Simulation summary

| Formula | Space group | Method | Result |
|---|---|---|---|
| ordered CuS0.25Se0.25Te0.5 | P3m1 | MACE-MPA-0 (machine-learned potential) | Voigt–Reuss–Hill shear modulus 11.88 GPa; Hill-averaged Young's modulus 33.26 GPa; c<sub>11</sub> 66.83 GPa; c<sub>12</sub> 48.62 GPa; c<sub>13</sub> 46.07 GPa; c<sub>33</sub> 87.83 GPa |
| Mg4SiGe | P4/mmm | SevenNet-l3i5 (machine-learned potential) | Voigt–Reuss–Hill shear modulus 24.48 GPa; Hill-averaged Young's modulus 64.16 GPa; c<sub>11</sub> 88.62 GPa; c<sub>12</sub> 39.49 GPa; c<sub>13</sub> 40.37 GPa; c<sub>33</sub> 90.44 GPa |
| trigonal Au<sub>2</sub>Ag<sub>2</sub>In | No. 156 | PET-OMat-S (machine-learned potential) | Voigt–Reuss–Hill shear modulus 13.46 GPa; Hill-averaged Young's modulus 38.25 GPa; c<sub>11</sub> 83.06 GPa; c<sub>12</sub> 70.16 GPa; c<sub>13</sub> 80.92 GPa; c<sub>33</sub> 133.4 GPa |
| orthorhombic CrMnSe<sub>2</sub> | No. 44 | MACE-MPA-0 (machine-learned potential) | Voigt–Reuss–Hill shear modulus 24.61 GPa; Hill-averaged Young's modulus 64.48 GPa; isotropic Poisson ratio (VRH) 0.310; aggregate compressional wave velocity V<sub>P</sub> 3.974 km/s; v<sub>t</sub> (polycrystal) 2.084 km/s; Debye temperature derived from elastic moduli 258.2 K |
| cubic ReNiBi | No. 216 | MACE-MPA-0 (machine-learned potential) | Voigt–Reuss–Hill shear modulus 13.97 GPa; Hill-averaged Young's modulus 40.39 GPa; c<sub>11</sub> 158.2 GPa; c<sub>12</sub> 106.2 GPa; c<sub>44</sub> 8.97 GPa; isotropic Poisson ratio (VRH) 0.446 |
| tetragonal Mg<sub>7</sub>S<sub>5</sub>Se<sub>2</sub> | No. 119 | DFT-PBEsol | Voigt–Reuss–Hill shear modulus 16.42 GPa; Hill-averaged Young's modulus 44.64 GPa; c<sub>11</sub> 81.14 GPa; c<sub>12</sub> 32.52 GPa; c<sub>13</sub> 46.86 GPa |
| rhombohedral Sc<sub>3</sub>InN<sub>4</sub> | No. 166 | PET-MAD-S 1.6 (machine-learned potential) | Voigt–Reuss–Hill shear modulus 137.6 GPa; Hill-averaged Young's modulus 334.4 GPa; c<sub>11</sub> 402.8 GPa; c<sub>12</sub> 99.07 GPa; c<sub>13</sub> 88.08 GPa; c<sub>33</sub> 402.6 GPa |
| rhombohedral lithium scandium tetrafluoride | No. 166 | DFT-PBE | Voigt–Reuss–Hill shear modulus 23.72 GPa; Hill-averaged Young's modulus 63.33 GPa; c<sub>11</sub> 136.8 GPa; c<sub>12</sub> 55.00 GPa; c<sub>13</sub> 36.88 GPa |